DFT results

At the DFT-r2SCAN level, ZnCdGaNO2 in P21 shows a harmonic average of the effective mass of holes over crystal directions of 1.139 mₑ and a mixing enthalpy with respect to Cmc21 Zn$_{2}$GaNO$_{2}$ and Cmc21 Cd$_{2}$GaNO$_{2}$ of 0.171 meV atom⁻¹.
According to rVV10, Mg2Al2S2Se3 in P-3m1 has a harmonic average of the effective mass of holes over crystal directions of 0.531 mₑ, a polycrystalline shear modulus in the Voigt-Reuss-Hill approximation of 21.98 GPa, a Hill Young's modulus E$_{H}$ of 56.01 GPa, a C$_{11}$ of 97.74 GPa and a C$_{12}$ of 33.30 GPa.